{"compound": "Ta₂N (ditantalum nitride)", "space_group": "P-31m", "system": "V_Ta–He complex, He next to 3 N", "method": "r2SCAN", "remark": "rough, from a coarse k-mesh", "relaxation volume [Å³]": -2.3}
{"compound": "wurtzite aluminum nitride", "space_group": "P6₃mc", "system": "vacancy–silicon complex (V_N–Si_Al), charge -3, spin 1/2, about Cs symmetry, nucleus: N with 3 Al at 1.80 to 1.82 Å, 2.66 Å from the atom with the most spin, mean of 2 alike", "method": "HSE06", "isotropic ¹⁴N hyperfine coupling a [MHz]": 27.1, "axial ¹⁴N hyperfine coupling b (A∥ = a + 2b) [MHz]": 4.54, "net spin on the atom (in its Voronoi cell) [electrons]": 0.094, "net s spin on the atom (in its PAW sphere) [electrons]": 0.010, "net p spin on the atom (in its PAW sphere) [electrons]": 0.061}
{"compound": "reaction Ru(tmm)* → Ru* + tmm* on Al/Ru-terminated RuAl(110)", "system": "tmm: trimethylenemethane", "method": "rev-vdW-DF2", "remark": "this method missed its lab check", "activation barrier from the adsorbed reactant [eV]": 0.86}
{"compound": "bare Au(111)", "system": "ordered monolayer of the thiol C6H5F9S (R-SH → RS* + ½ H2, R = 1H,1H,2H,2H-perfluorohexyl), 2.29 molecules per nm², 1 per cell", "method": "r2SCAN+rVV10 on rev-vdW-DF2 geometries", "remark": "not checked against measurements; without the metal adatoms that real thiolates bind; without the herringbone reconstruction", "reaction energy per molecule (from the uncoated surface and the gas, negative if favourable) [eV]": -1.29}
{"compound": "AlN in the flat-layer P6_3/mmc-type hexagonal structure (planarity imposed), with In on 8.33% and Gd on 8.33% of cation sites", "system": "stress-free, one quasi-random Al40In4Gd4N48 cell", "method": "LDA", "remark": "not checked against measurements", "lattice constant a [Å]": 3.368, "lattice constant c [Å]": 4.311}
{"compound": "the gas-phase ligand exchange AlH(CH3)2 + BBr3 → AlH(CH3)Br + BBr2CH3", "method": "CCSD(T)//ωB97X-D3(BJ)", "remark": "not checked against measurements; its basis overbinds saddles with such heavy atoms, so the barrier is probably too low", "activation enthalpy at 298 K (from separated reactants, singlet path) [kJ/mol]": 4.5}
{"compound": "SiHI2 adsorbed on Si-terminated TaSi2(10-12) precovered with 3.9 N(CH3)2 per nm²", "system": "1.53 nm² cell", "method": "rev-vdW-DF2", "remark": "this method missed its lab check on clean surfaces; the layer rearranges into a higher form than its reference, and a lower one may exist", "formation energy (against HI(g), SiH4(g) and H2(g)) [eV]": -1.49}
{"compound": "Fe adatom on Hf(0001)", "method": "PBEsol", "remark": "the same calculation in r2SCAN+rVV10 missed its lab check on metal adatoms; functionals disagree on its spin; one such structure, met by chance", "adsorption energy from the free atom, once it has entered or rearranged the surface [eV]": -5.573}
{"compound": "alpha-quartz germanium dioxide", "system": "phosphorus–aluminum complex (P_Ge–Al_Ge), charge 0, C1 symmetry, local vibrational mode: the 9th highest of 12, in a phonon gap", "method": "r2SCAN", "remark": "its lab check passed, but had no case like this", "harmonic wavenumber [cm-1]": 409}
{"compound": "clean m-HfO₂(-111)", "system": "N atom (bonded to 2 C and Hf, and to Hf of the surface; N-C 1.46 to 1.48 Å, N-Hf 2.34 Å, N-surface Hf 2.38 Å) of intact adsorbed HfCp(NMe2)3, coverage 0.76 per nm²", "method": "HSE06 ΔSCF on r2SCAN+rVV10 geometries", "remark": "not checked against measurements", "core-level N 1s binding-energy shift (relative to N bonded to 2 C and Hf in gaseous HfCp(NMe2)3, a mean over 3 such atoms) [eV]": 0.46}
{"compound": "indium zinc oxide (amorphous, 1 In per 3 Zn)", "system": "O atom (bonded to 4 Zn; 3.81 Å from the defect) at an O vacancy (charge 0; the missing O was bonded to 1 In and 3 Zn; nearest metals In at 1.7 Å, Zn at 1.8 Å, Zn at 2.1 Å, Zn at 2.5 Å and In at 3.3 Å)", "method": "LAK on r2SCAN geometries", "remark": "such values missed their lab check; a learned potential made the glass; it may ionize in a larger cell", "quadrupole coupling C_Q of ¹⁷O [MHz]": 1.25}
{"compound": "homogeneous gas reaction SiHCl₃ + SiHCl → SiHCl₂SiHCl₂ (bond insertion)", "method": "PBE0-D3(BJ)//ωB97X-D3(BJ)", "reaction enthalpy at 298 K [kJ/mol]": -199.6}
{"compound": "amorphous multicomponent oxide with In, Ga and Zn cations in a mole ratio of 1:1:4", "system": "Zn atom (bonded to 4 O; 3.11 Å from the defect) at interstitial H (charge +1; as a hydroxyl; nearest metals Zn at 2.3 Å, Ga at 2.4 Å, Zn at 2.5 Å, Ga at 2.6 Å and Zn at 3.1 Å)", "method": "LAK on r2SCAN geometries", "remark": "such values missed their lab check; a learned potential made the glass; includes a lasting rearrangement of the glass; the sign means little, as η is near 1", "quadrupole coupling C_Q of ⁶⁷Zn [MHz]": 6.5}
{"compound": "monolayer ZrS2 on a polar monolayer of α-In2Se3-type In2Te3", "system": "2×2 on √3×√3 cells, rotated by 30°, the polar layer strained to fit, the polar layer's dipole away from ZrS2, which lies on its sixfold side", "method": "HSE06-D3(BJ) on r2SCAN+rVV10 geometries", "remark": "not checked against measurements", "electrostatic potential step (vacuum above minus below) [V]": -1.141}
{"compound": "amorphous multicomponent oxide with In, Ga and Zn cations in a mole ratio of 2:3:1", "system": "Zn atom (bonded to 4 O; 3.71 Å from the defect) at an O vacancy with one H 2.0 Å away (charge -1; as H on metal; the missing O was bonded to 1 In and 2 Ga; the metals nearest to the vacant site are In at 1.5 Å, Ga at 2.0 Å, Ga at 2.6 Å, Zn at 3.3 Å and Ga at 3.4 Å)", "method": "r2SCAN", "remark": "such values missed their lab check; a learned potential made the glass; it may ionize in a larger cell; metals trap two of the electrons, and in HSE06 such forms are almost never as stable as charge +1", "quadrupole coupling C_Q of ⁶⁷Zn [MHz]": 19.1, "field-gradient asymmetry η": 0.37}
{"compound": "initially bare tetragonal SrTiO3(001), SrO-ended, after replacing 7.4 O per nm² by 2 F each", "system": "removal of one surface atom as TiF4(g), 1.21 nm² cell", "method": "HSE06//r2SCAN+rVV10", "remark": "not checked against measurements; a rebuilt layer, which a real surface needn't reach; an upper bound", "removal energy (at the easiest site found, with any ligands taken from the surface) [eV]": 4.66}
{"compound": "monoclinic zirconia", "space_group": "P2₁/c", "system": "tantalum–strontium complex (Ta_Zr–Sr_Zr), charge 0, spin 1/2, about C1 symmetry, nucleus: Ta with 7 O at 1.86 to 2.26 Å, part of the defect, 3.92 Å from the atom with the most spin", "method": "HSE06", "remark": "transition-metal guests' couplings missed their lab check; this charge is never the stable one; the PAW potential made test molecules' isotropic parts too large; the isotropic part lacks core polarization; in a test radical the isotropic part was over 25% off the all-electron value", "principal ¹⁸¹Ta hyperfine value (smallest in size) [MHz]": -0.16, "principal ¹⁸¹Ta hyperfine value (middle in size) [MHz]": -0.47, "principal ¹⁸¹Ta hyperfine value (largest in size) [MHz]": -0.51}
{"compound": "Cu (copper)", "space_group": "Fm-3m", "system": "randomly distributed As_Cu substitutional defects, 2.9 per 100 lattice sites", "method": "PBEsol", "root-mean-square displacement of the atoms from their lattice sites [Å]": 0.04, "largest principal strain against the perfect crystal at equal volume (in any cell, uncertain by up to 2 points) [%]": 0.5}
{"compound": "wurtzite gallium nitride", "system": "silicon–iron complex (Si_Ga–Fe_Ga), charge +1, spin 5/2, about C1 symmetry, nucleus: Ga with 4 N at 1.94 to 1.96 Å, 3.18 Å from the atom with the most spin", "method": "HSE06", "remark": "the isotropic part lacks core polarization", "principal ⁶⁹Ga hyperfine value (smallest in size) [MHz]": 4.62, "principal ⁶⁹Ga hyperfine value (middle in size) [MHz]": 5.35, "principal ⁶⁹Ga hyperfine value (largest in size) [MHz]": 8.19}
{"compound": "subsurface interstitial F under the stepped Mo(321) surface", "system": "the most weakly bound atom of an adsorbed layer of 10.8 F atoms/nm² (6 per cell), with the others left on the surface, most stable site up to 2.15 Å deep", "method": "RPBE on rescaled rev-vdW-DF2 geometries", "remark": "the same calculation in rev-vdW-DF2 missed its lab check on pure metals", "energy relative to F on the surface [eV]": 4.78}
{"compound": "titanium interstitial in amorphous SiO₂", "system": "mean over cells' lowest sites", "method": "DD-PBE0 on r2SCAN geometries", "remark": "not checked against measurements; a learned potential made the glass", "transition level above valence band (+3/+2) [eV]": 3.30, "transition level above valence band (+2/+1) [eV]": 5.73}
{"compound": "h-BN", "space_group": "P63/mmc", "system": "Al on B's site next to N on B's site, at the measured lattice, charge +1, spin 1/2, about C1 symmetry", "method": "r2SCAN on HSE06 geometries", "net spin on all the Al atoms [electrons]": 0.01, "net spin on all the B atoms [electrons]": 0.10, "net spin on all the N atoms [electrons]": 0.88}
{"compound": "TaN (tantalum nitride)", "space_group": "P-62m", "system": "ε-phase structure, in tension along [2-1-10], other stresses relaxed", "method": "r2SCAN", "transverse strain (along [0001], at 20.9% tensile strain) [%]": -1.9, "transverse strain (along [0001], at 21.2% tensile strain) [%]": -1.9, "transverse strain (along [0001], at 22.5% tensile strain) [%]": -1.8}
{"compound": "α-Al2O3", "space_group": "R-3c", "system": "interstitial Rh, charge +2, spin 1/2, about Ci symmetry, nucleus: O with 4 Al at 1.88 to 2.08 Å and 1 Rh at 2.16 Å, 2.16 Å from the atom with the most spin, mean of 2 alike", "method": "PBEsol on HSE06 geometries", "isotropic ¹⁷O hyperfine coupling a [MHz]": -81.8, "axial ¹⁷O hyperfine coupling b (A∥ = a + 2b) [MHz]": -21.8, "quadrupole coupling eQVzz/h of ¹⁷O [MHz]": 1.88, "net spin on the atom (in its Voronoi cell) [electrons]": 0.132}